| formula | space group | theory | result |
|---|---|---|---|
| monoclinic dimolybdenum pentasulfide | C2/c, no. 15 | r2SCAN+rVV10 | volume 18.2 Å³/atom |
| triclinic O5Rh2Zr | P-1, no. 2 | r2SCAN | formation energy -1.83 eV/atom |